DFT results

sodium aluminum sulfide (NaAlS2) (I-42d); r2SCAN; volume: 22.5 A^3/atom
Na2MgF4 (I4/mmm); r2SCAN+rVV10; volume: 12.2 A^3/atom
Ni2MnGe (Pmmn); r2SCAN; volume: 12.0 A^3/atom
Ti2Ni5Pt intermetallic (Cmcm); r2SCAN; volume: 12.1 A^3/atom
LuThPt2 intermetallic (Pmmn); r2SCAN; volume: 22.8 A^3/atom
Rb2KIrO6 (C2/m), no spin; r2SCAN; volume: 17.3 A^3/atom
U3TaN4 (I4/mmm); r2SCAN; volume: 13.4 A^3/atom
lithium calcium fluoride (LiCaF3) (Cmcm); r2SCAN+rVV10; volume: 11.6 A^3/atom